At the PBEsol level, the point defect Mn_Fe (site 1 of 3) in Fe3Co2Ni3 in P3m1 (Mn doping level: 8.33%) (remark: doubtful) shows a mean density of states in a window of roughly ±0.4 eV centred on E_F of 1.206 states/eV per atom, a spin polarisation near the Fermi level of -23.09 %, a net spin magnetisation per cell of 40.94 μB and a largest local spin magnetic moment μ_spin of 2.357 μB. At the PBEsol level, the point defect Ti_Sc in ScCu3Ga2 in P63/mmc (substituted fraction x = 1/6) shows a mean density of states in a window of roughly ±0.4 eV centred on E_F of 0.391 states/eV per atom. According to optB86b-vdW+U+SOC, the neutral point defect Vac_Ho in HoCu2Si2 in I4/mmm (periodic cell with 25 atoms) has a mean density of states in a window of roughly ±0.4 eV centred on E_F of 0.287 states/eV per atom, a net spin magnetisation per cell of 15.66 μB, a largest local spin magnetic moment μ_spin of 3.857 μB and a largest single-atom μ_orb (magnitude) of 3.226 μB. At the HSE06 level, the neutral point defect Vac_Co (site 3 of 3) in Co7Pd in P-6m2 (periodic cell with 24 atoms) (remark: doubtful: the run may have ended in a false, metastable or unconverged electronic or spin state) shows a mean density of states in a window of roughly ±0.4 eV centred on E_F of 0.267 states/eV per atom, a spin polarisation near the Fermi level of -29.43 %, a net spin magnetisation per cell of 40.71 μB and a largest local spin magnetic moment μ_spin of 2.198 μB.